Calculated properties

crystal; symmetry; theory; result
VTa2B2; P4/mbm; r²SCAN; "DOS at EF with SOC 0.29 per eV per atom; cohesive energy per atom with spin-orbit coupling (SOC) 7.23 eV atom⁻¹"
RuHf3N; Cmcm; r²SCAN; "DOS at EF with SOC 0.81 per eV per atom; cohesive energy per atom with spin-orbit coupling (SOC) 6.89 eV atom⁻¹"
IrCr4Mo; F-43m; r²SCAN; DOS at EF with SOC 0.96 per eV per atom
LaAu3Zn2; Cmcm; r²SCAN; DOS at EF with SOC 0.42 per eV per atom
Ir2MgLa2; C2/c; r²SCAN; "DOS at EF with SOC 0.39 per eV per atom; cohesive energy per atom with spin-orbit coupling (SOC) 5.10 eV atom⁻¹"
Ba5In2Sb; I4/mcm; r²SCAN; DOS at EF with SOC 0.53 per eV per atom
Ce2ONTe; I-4m2; r²SCAN; DOS at EF with SOC 1.36 per eV per atom
Zn2IrLa; R3m; r²SCAN; "DOS at EF with SOC 0.61 per eV per atom; cohesive energy per atom with spin-orbit coupling (SOC) 3.78 eV atom⁻¹"
In5Te; Cm; r²SCAN; DOS at EF with SOC 0.42 per eV per atom
Sn2AgMg; P4/mmm; r²SCAN; DOS at EF with SOC 0.33 per eV per atom
PuCa2SrTe4; P2/m; r2SCAN+rVV10; DOS at EF with SOC 0.48 per eV per atom
Co2PaCeP2; P-3m1; r²SCAN; DOS at EF with SOC 0.49 per eV per atom
NiRh2Ir; Pmmm; r²SCAN; "DOS at EF with SOC 1.14 per eV per atom; cohesive energy per atom with spin-orbit coupling (SOC) 5.37 eV atom⁻¹"
CaZrSb; P4/nmm; r2SCAN+rVV10; DOS at EF with SOC 0.27 per eV per atom
BaLiTe2; P4/nmm; r2SCAN+rVV10; DOS at EF with SOC 0.12 per eV per atom
RhNb2Te6; C2/m; r2SCAN+rVV10; DOS at EF with SOC 0.46 per eV per atom